With r²SCAN, we obtain for HfZr2C3 [P3m1] (+1.6% biaxial strain in the (0001) plane) (remark: without LO-TO splitting) an ω_max(Γ) of 663 cm^-1.